Relaxed structures from a DFT study of Mg on Al's site at the Al core of the 30° Shockley partial in AlSb (F-43m)

They can include metastable forms and reference structures, such as a clean host or a free molecule. Learned potentials proposed many of the starting structures, and made any amorphous part.

The defect in the dipole's cell (Al287MgSb288, charge -1), relaxed in r2SCAN:
576
Lattice="23.3494 -21.4254 1.0394 22.1577 21.4254 -0.9375 0 0 17.4789" pbc="T T T"
Sb 13.613 10.253 -0.399
Al 16.157 11.132 -0.262
Al 31.289 11.152 -0.335
Sb 18.731 6.685 -0.21
Sb 26.313 6.666 -0.175
Al 28.836 7.542 -0.223
Al 21.263 7.562 -0.174
Sb 21.232 10.237 -0.189
Sb 28.791 10.22 -0.24
Al 23.759 11.12 -0.183
Sb 16.184 13.812 -0.235
Al 18.724 14.699 -0.156
Al 26.275 14.686 -0.179
Al 18.799 4.013 -0.138
Al 26.374 3.992 -0.117
Sb 23.756 13.797 -0.145
Sb 18.792 17.374 -0.064
Sb 26.299 17.363 -0.097
Al 23.996 0.432 0.041
Al 16.572 0.458 0.047
Al 21.329 18.283 -0.037
Sb 14.117 -0.487 0.135
Al 14.14 -3.169 0.298
Al 29.271 -3.111 0.257
Sb 31.912 -7.557 0.422
Sb 34.468 -3.905 0.419
Al 11.683 -6.868 0.499
Al 34.445 -6.606 0.524
Sb 11.71 -4.237 0.506
Sb 9.13 -7.619 0.637
Al 6.642 -3.148 0.771
Al 37.035 -3.066 0.907
Sb 6.698 -0.454 0.931
Al 4.249 0.488 1.044
Sb 44.902 -0.462 1.164
Al 42.4 0.447 1.229
Sb 4.611 3.144 1.319
Sb 37.192 -0.417 1.362
Al 7.177 4.016 1.394
Sb 7.238 6.695 1.494
Al 37.59 4.062 1.583
Sb 35.124 3.24 1.726
Sb 37.616 6.733 1.661
Al 9.79 7.553 1.701
Sb 12.44 3.076 1.825
Al 32.601 7.635 1.824
Sb 32.559 10.296 1.817
Al 12.344 11.177 1.761
Sb 14.912 6.685 1.868
Sb 30.109 6.665 1.947
Sb 17.432 10.247 1.937
Sb 10.436 -0.669 1.996
Al 14.968 4.008 1.953
Al 30.156 3.978 2.039
Sb 22.528 6.67 2.019
Al 17.45 7.57 1.961
Al 25.054 7.551 2.012
Sb 25.016 10.226 1.998
Al 19.967 11.129 1.994
Al 27.537 11.108 1.955
Sb 19.979 13.806 2.032
Sb 27.522 13.782 1.987
Sb 32.74 -0.441 2.138
Sb 20.073 3.115 2.069
Sb 27.638 3.107 2.064
Al 22.597 3.997 2.084
Al 22.508 14.697 2.05
Sb 22.56 17.374 2.141
Al 25.083 18.281 2.116
Sb 25.295 -0.461 2.219
Al 20.236 0.446 2.244
Al 27.807 0.435 2.186
Sb 17.729 -0.449 2.292
Al 12.82 0.449 2.252
Sb 20.401 -18.298 2.395
Al 22.918 -17.393 2.358
Sb 22.99 -14.716 2.44
Al 22.986 -6.691 2.448
Sb 22.924 -4.017 2.375
Al 17.876 -3.122 2.403
Al 25.446 -3.131 2.381
Al 17.96 -13.811 2.504
Al 25.516 -13.824 2.451
Sb 17.976 -11.137 2.532
Sb 25.545 -11.147 2.482
Al 20.489 -10.252 2.482
Al 28.076 -10.259 2.529
Sb 20.468 -7.577 2.465
Sb 28.071 -7.583 2.5
Al 15.418 -6.706 2.549
Sb 15.375 -4.03 2.498
Sb 30.565 -4.009 2.482
Al 33.092 -3.061 2.532
Al 30.604 -6.683 2.581
Al 10.399 -3.283 2.619
Al 35.06 0.75 2.611
Sb 33.166 -11.176 2.69
Al 12.933 -10.291 2.677
Sb 12.92 -7.625 2.709
Sb 35.716 -7.553 2.741
Al 7.873 -6.755 2.841
Sb 7.884 -4.09 2.904
Al 38.268 -6.703 2.981
Al 8.163 0.46 3.001
Sb 38.328 -4.029 3.068
Al 40.886 -3.141 3.168
Sb 3.082 -0.461 3.236
Al 0.588 0.458 3.299
Sb 41.15 -0.473 3.394
Al 38.649 0.401 3.496
Sb 8.503 3.086 3.562
Sb 38.787 3.101 3.749
Al 11.079 3.915 3.943
Sb 11.075 6.619 3.916
Al 36.349 7.629 3.86
Mg 33.887 4.156 4.008
Sb 33.834 6.882 3.999
Al 13.61 7.557 4.03
Sb 13.613 10.252 3.972
Al 31.314 11.137 4.036
Al 28.846 7.555 4.131
Sb 28.802 10.232 4.128
Al 16.154 11.137 4.111
Sb 16.175 13.819 4.142
Sb 16.254 3.114 4.178
Sb 31.359 3.06 4.204
Al 18.791 4.001 4.236
Sb 18.725 6.676 4.161
Sb 26.325 6.667 4.192
Al 21.258 7.559 4.197
Sb 21.233 10.235 4.18
Al 23.761 11.122 4.186
Sb 23.768 13.8 4.222
Al 18.715 14.7 4.22
Al 26.29 14.693 4.189
Al 31.469 0.405 4.333
Sb 23.871 3.107 4.277
Al 26.387 3.991 4.252
Sb 18.772 17.376 4.318
Sb 26.342 17.375 4.269
Al 21.307 18.281 4.339
Sb 21.534 -0.453 4.417
Sb 28.987 -0.496 4.415
Al 24.038 0.437 4.398
Al 16.406 0.45 4.445
Sb 24.168 -18.29 4.535
Al 19.129 -17.407 4.597
Al 26.702 -17.384 4.551
Sb 26.78 -14.708 4.64
Al 21.722 -13.83 4.633
Sb 24.249 -7.59 4.643
Sb 19.15 -4.015 4.585
Sb 26.714 -4.041 4.589
Al 21.66 -3.124 4.552
Al 29.238 -3.144 4.632
Sb 13.877 -0.468 4.562
Sb 19.207 -14.725 4.671
Al 29.319 -13.821 4.709
Sb 21.744 -11.151 4.665
Sb 29.358 -11.139 4.728
Al 24.267 -10.263 4.663
Al 16.726 -10.243 4.728
Sb 16.702 -7.574 4.718
Al 19.211 -6.686 4.652
Al 26.777 -6.709 4.671
Al 14.097 -3.139 4.673
Sb 14.23 -11.141 4.825
Al 31.899 -10.247 4.849
Sb 31.915 -7.555 4.791
Sb 34.483 -3.904 4.78
Al 11.625 -6.697 4.877
Al 34.45 -6.606 4.889
Sb 11.589 -3.998 4.891
Sb 9.128 -7.617 5.011
Al 6.708 -3.154 5.136
Sb 6.977 -0.471 5.241
Al 35.119 0.738 5.238
Al 37.07 -3.102 5.256
Al 4.447 0.456 5.374
Sb 44.821 -0.462 5.559
Al 42.321 0.45 5.635
Sb 37.43 -0.485 5.704
Sb 4.642 3.129 5.678
Al 7.196 4.007 5.743
Sb 7.249 6.689 5.851
Al 37.59 4.064 5.974
Sb 37.62 6.733 6.016
Al 9.796 7.554 6.064
Al 12.344 11.18 6.13
Sb 12.399 3.05 6.218
Sb 35.152 3.186 6.232
Sb 14.899 6.666 6.243
Al 32.593 7.645 6.191
Sb 32.557 10.304 6.229
Al 14.945 3.983 6.331
Al 30.127 3.985 6.338
Sb 30.1 6.672 6.309
Al 17.441 7.559 6.331
Sb 17.429 10.237 6.304
Al 27.536 11.103 6.322
Sb 20.079 3.115 6.437
Sb 22.531 6.67 6.387
Al 25.056 7.549 6.375
Sb 25.016 10.224 6.366
Al 19.965 11.123 6.362
Sb 19.983 13.8 6.397
Sb 27.517 13.776 6.363
Al 22.511 14.695 6.414
Sb 32.949 -0.392 6.457
Sb 27.619 3.104 6.458
Al 22.602 3.997 6.452
Sb 22.569 17.373 6.498
Al 25.092 18.285 6.47
Sb 17.758 -0.455 6.594
Sb 25.262 -0.467 6.615
Al 20.259 0.446 6.578
Al 27.762 0.431 6.584
Al 22.908 -17.391 6.729
Sb 20.387 -18.296 6.765
Sb 22.985 -14.714 6.811
Al 25.51 -13.816 6.823
Sb 20.464 -7.578 6.842
Al 22.983 -6.694 6.823
Sb 15.378 -4.037 6.84
Sb 22.919 -4.021 6.753
Sb 30.586 -3.992 6.844
Al 17.878 -3.127 6.758
Al 25.439 -3.135 6.756
Al 12.665 0.43 6.805
Al 17.964 -13.812 6.872
Sb 17.976 -11.137 6.906
Sb 25.545 -11.14 6.852
Al 20.489 -10.252 6.857
Al 28.078 -10.252 6.903
Sb 28.079 -7.574 6.87
Al 15.423 -6.711 6.904
Al 30.614 -6.671 6.95
Al 33.117 -3.031 6.884
Al 12.932 -10.294 7.006
Sb 12.923 -7.63 7.005
Sb 33.168 -11.176 7.057
Sb 35.711 -7.55 7.113
Al 7.868 -6.766 7.22
Al 10.373 -3.279 7.194
Sb 7.862 -4.104 7.312
Al 38.26 -6.694 7.363
Sb 38.306 -4.016 7.468
Sb 3.128 -0.454 7.528
Al 40.865 -3.13 7.551
Al 0.629 0.459 7.613
Al 8.004 0.489 7.556
Sb 10.37 -0.661 7.81
Sb 41.056 -0.455 7.817
Al 38.547 0.482 7.948
Sb 8.465 3.117 7.952
Sb 38.817 3.152 8.136
Al 36.355 7.603 8.218
Al 11.056 3.931 8.325
Sb 11.066 6.63 8.289
Sb 33.847 6.717 8.346
Sb 13.613 10.254 8.34
Al 33.882 4.035 8.364
Al 13.606 7.56 8.399
Al 31.289 11.151 8.416
Sb 16.274 3.115 8.545
Sb 31.39 3.134 8.536
Sb 18.732 6.684 8.53
Al 28.834 7.544 8.495
Sb 28.79 10.221 8.5
Al 16.157 11.133 8.478
Sb 16.185 13.813 8.506
Al 31.609 0.474 8.606
Al 18.799 4.012 8.602
Al 26.37 3.991 8.633
Sb 26.312 6.665 8.565
Al 21.263 7.562 8.565
Sb 21.232 10.236 8.55
Al 23.759 11.12 8.555
Sb 23.757 13.796 8.593
Al 18.724 14.7 8.583
Al 26.275 14.686 8.56
Sb 26.299 17.363 8.642
Sb 29.097 -0.45 8.746
Sb 23.857 3.102 8.656
Sb 18.792 17.376 8.674
Al 21.33 18.283 8.701
Sb 21.483 -0.455 8.801
Al 23.995 0.431 8.783
Al 16.572 0.458 8.787
Sb 24.18 -18.29 8.894
Al 26.714 -17.387 8.906
Al 21.642 -3.126 8.924
Sb 14.117 -0.487 8.875
Al 19.165 -17.396 8.983
Sb 19.214 -14.716 9.043
Sb 26.786 -14.71 8.999
Al 21.729 -13.822 9.006
Sb 21.754 -11.144 9.036
Al 24.276 -10.253 9.035
Sb 24.264 -7.578 9.012
Al 19.19 -6.692 9.024
Al 26.791 -6.689 9.039
Sb 19.129 -4.017 8.957
Sb 26.739 -4.015 8.956
Al 14.14 -3.17 9.039
Al 29.269 -3.114 8.992
Al 29.326 -13.831 9.071
Sb 29.36 -11.147 9.096
Al 16.701 -10.261 9.097
Sb 16.677 -7.586 9.091
Sb 14.186 -11.146 9.193
Al 31.899 -10.251 9.217
Sb 31.912 -7.557 9.162
Al 11.683 -6.868 9.239
Sb 11.71 -4.237 9.248
Sb 34.462 -3.903 9.152
Al 34.444 -6.604 9.263
Sb 9.13 -7.62 9.387
Al 6.643 -3.148 9.51
Al 37.024 -3.057 9.646
Sb 6.699 -0.455 9.67
Al 4.25 0.488 9.782
Sb 44.904 -0.463 9.903
Al 42.403 0.448 9.966
Sb 37.195 -0.398 10.096
Sb 4.615 3.145 10.057
Al 7.18 4.016 10.132
Sb 7.24 6.696 10.234
Al 37.583 4.073 10.346
Sb 37.617 6.737 10.39
Al 9.791 7.554 10.441
Al 32.592 7.614 10.535
Al 12.345 11.179 10.5
Sb 12.439 3.076 10.565
Sb 35.073 3.263 10.571
Sb 14.912 6.685 10.607
Sb 32.564 10.278 10.57
Sb 10.436 -0.668 10.735
Al 14.967 4.008 10.692
Al 30.164 3.996 10.745
Sb 30.096 6.675 10.679
Al 17.45 7.57 10.7
Al 25.052 7.553 10.749
Sb 17.432 10.246 10.675
Sb 25.013 10.227 10.738
Al 19.966 11.129 10.732
Al 27.534 11.109 10.692
Sb 27.52 13.783 10.728
Sb 20.069 3.113 10.811
Sb 27.652 3.107 10.815
Al 22.592 3.997 10.828
Sb 22.527 6.67 10.76
Sb 19.98 13.806 10.77
Al 22.508 14.697 10.788
Sb 32.739 -0.447 10.857
Al 27.815 0.436 10.922
Sb 22.561 17.373 10.88
Al 25.084 18.281 10.855
Sb 17.727 -0.452 11.033
Sb 25.301 -0.458 10.962
Al 12.82 0.449 10.992
Al 20.234 0.445 10.986
Sb 20.422 -18.299 11.138
Al 22.934 -17.391 11.099
Sb 22.927 -4.015 11.116
Al 17.874 -3.125 11.144
Al 25.45 -3.128 11.121
Sb 22.995 -14.714 11.179
Al 17.968 -13.811 11.242
Al 25.52 -13.821 11.191
Sb 25.547 -11.144 11.222
Al 20.489 -10.252 11.222
Sb 20.468 -7.577 11.205
Sb 28.072 -7.579 11.24
Al 22.987 -6.689 11.188
Sb 15.374 -4.034 11.238
Sb 30.565 -4.006 11.22
Sb 17.974 -11.138 11.27
Al 28.078 -10.256 11.27
Al 15.417 -6.711 11.288
Al 30.605 -6.681 11.321
Al 33.092 -3.067 11.271
Sb 33.167 -11.175 11.429
Al 12.933 -10.296 11.411
Sb 12.918 -7.63 11.449
Al 10.398 -3.283 11.359
Al 35.056 0.72 11.358
Sb 35.716 -7.55 11.48
Al 7.87 -6.751 11.584
Sb 7.883 -4.087 11.646
Al 38.267 -6.695 11.719
Al 8.163 0.461 11.74
Sb 38.325 -4.017 11.806
Al 40.888 -3.14 11.907
Sb 3.085 -0.461 11.975
Al 0.592 0.458 12.037
Sb 41.155 -0.472 12.132
Al 38.655 0.403 12.234
Sb 8.503 3.087 12.301
Sb 38.811 3.103 12.482
Al 36.366 7.602 12.598
Al 11.079 3.916 12.682
Al 33.873 4.187 12.746
Sb 11.076 6.62 12.656
Sb 33.824 6.826 12.737
Sb 13.613 10.252 12.711
Al 13.611 7.558 12.769
Al 16.154 11.139 12.848
Al 31.31 11.135 12.776
Sb 16.251 3.113 12.918
Sb 31.428 3.113 12.924
Sb 18.724 6.676 12.901
Sb 26.321 6.67 12.931
Al 21.257 7.56 12.937
Al 28.84 7.56 12.871
Sb 21.231 10.236 12.919
Sb 28.798 10.235 12.867
Al 23.758 11.123 12.926
Sb 16.175 13.821 12.878
Al 26.288 14.694 12.929
Sb 23.873 3.108 13.018
Al 18.786 4.001 12.976
Al 26.389 3.994 12.993
Sb 23.766 13.802 12.962
Al 18.716 14.7 12.958
Sb 26.341 17.376 13.009
Al 24.04 0.438 13.138
Al 31.528 0.417 13.073
Sb 18.774 17.376 13.056
Al 21.309 18.281 13.077
Sb 21.534 -0.454 13.157
Sb 29.023 -0.455 13.155
Al 16.404 0.449 13.184
Sb 24.182 -18.29 13.275
Al 19.153 -17.401 13.332
Al 26.712 -17.382 13.291
Sb 19.148 -4.021 13.324
Sb 26.731 -4.02 13.329
Al 21.658 -3.126 13.292
Sb 13.876 -0.47 13.302
Sb 19.215 -14.721 13.41
Sb 26.784 -14.706 13.379
Al 21.73 -13.824 13.372
Al 29.322 -13.818 13.448
Sb 21.749 -11.145 13.404
Al 24.272 -10.254 13.402
Sb 24.258 -7.579 13.382
Al 19.205 -6.694 13.392
Al 26.787 -6.693 13.411
Al 14.096 -3.142 13.412
Al 29.258 -3.116 13.372
Sb 29.361 -11.136 13.468
Al 16.716 -10.261 13.468
Sb 16.695 -7.589 13.458
Sb 31.918 -7.551 13.531
Sb 34.484 -3.901 13.52
Sb 14.211 -11.164 13.565
Al 31.901 -10.245 13.588
Al 11.623 -6.7 13.616
Al 34.453 -6.604 13.63
Sb 11.588 -4 13.63
Sb 9.127 -7.619 13.75
Al 6.706 -3.15 13.875
Al 37.069 -3.092 13.997
Sb 6.976 -0.468 13.98
Al 35.12 0.717 13.97
Al 4.447 0.458 14.114
Sb 44.825 -0.462 14.297
Al 42.326 0.449 14.374
Sb 4.644 3.13 14.42
Sb 37.439 -0.469 14.451
Al 7.198 4.008 14.483
Sb 7.25 6.69 14.591
Al 37.612 4.075 14.69
Sb 37.627 6.739 14.765
Al 9.797 7.554 14.803
Sb 35.121 3.236 14.852
Al 12.345 11.181 14.87
Sb 12.398 3.05 14.958
Sb 14.899 6.667 14.982
Al 32.586 7.626 14.959
Sb 17.428 10.238 15.042
Sb 32.562 10.287 14.955
Al 14.944 3.983 15.071
Al 30.156 4.002 15.099
Sb 22.53 6.671 15.126
Sb 30.091 6.68 15.054
Al 17.44 7.559 15.07
Al 25.054 7.552 15.117
Sb 25.013 10.225 15.106
Al 19.964 11.124 15.102
Al 27.533 11.104 15.065
Sb 19.982 13.801 15.136
Sb 27.515 13.777 15.103
Sb 32.965 -0.385 15.219
Sb 20.076 3.114 15.174
Sb 27.645 3.109 15.186
Al 22.597 3.998 15.189
Al 22.51 14.696 15.154
Sb 22.569 17.373 15.239
Al 25.091 18.286 15.21
Sb 17.757 -0.457 15.332
Al 20.257 0.445 15.316
Al 27.774 0.437 15.328
Sb 25.271 -0.461 15.353
Sb 20.403 -18.298 15.498
Al 22.92 -17.389 15.465
Sb 22.989 -14.712 15.55
Sb 22.924 -4.017 15.492
Al 17.876 -3.129 15.497
Al 25.445 -3.129 15.496
Al 12.664 0.431 15.544
Al 17.975 -13.809 15.611
Al 25.514 -13.813 15.562
Sb 17.976 -11.136 15.647
Sb 25.548 -11.136 15.59
Al 20.49 -10.251 15.595
Al 28.081 -10.247 15.641
Sb 20.466 -7.576 15.581
Sb 28.083 -7.568 15.609
Al 15.423 -6.715 15.644
Al 22.986 -6.69 15.562
Sb 15.377 -4.04 15.578
Sb 30.592 -3.982 15.586
Al 33.126 -3.033 15.632
Sb 12.921 -7.634 15.744
Al 30.619 -6.664 15.689
Sb 33.169 -11.175 15.797
Al 12.933 -10.298 15.752
Sb 35.713 -7.549 15.853
Al 10.372 -3.278 15.932
Al 7.864 -6.762 15.956
Sb 7.86 -4.101 16.049
Al 38.261 -6.694 16.099
Sb 38.31 -4.017 16.202
Al 40.869 -3.132 16.29
Sb 3.127 -0.453 16.268
Al 8.003 0.49 16.296
Al 0.628 0.459 16.354
Sb 10.369 -0.66 16.549
Sb 41.062 -0.458 16.556
Al 38.553 0.473 16.707
Sb 8.465 3.118 16.693
Sb 38.819 3.145 16.855
Sb 11.066 6.63 17.029
Al 36.358 7.603 16.973
Al 11.056 3.931 17.065
Al 33.889 4.036 17.072
Sb 33.85 6.718 17.102
Al 13.606 7.56 17.139
Sb 16.274 3.115 17.284
Sb 31.398 3.139 17.293
Al 31.615 0.478 17.369
Sb 23.859 3.104 17.385
Sb 21.484 -0.454 17.537
Sb 29.102 -0.446 17.492
Sb 24.178 -18.289 17.636
Al 26.713 -17.386 17.647
Al 19.165 -17.397 17.701
Sb 26.785 -14.71 17.739
Al 21.729 -13.822 17.744
Sb 19.129 -4.016 17.696
Sb 26.742 -4.013 17.696
Al 21.643 -3.125 17.662
Sb 19.214 -14.717 17.784
Al 29.326 -13.831 17.811
Sb 21.754 -11.144 17.774
Sb 29.36 -11.147 17.835
Al 16.702 -10.26 17.84
Al 24.276 -10.253 17.773
Sb 16.677 -7.585 17.831
Sb 24.265 -7.577 17.751
Al 19.191 -6.691 17.763
Al 26.793 -6.688 17.779
Sb 14.187 -11.146 17.938
Al 31.899 -10.25 17.956
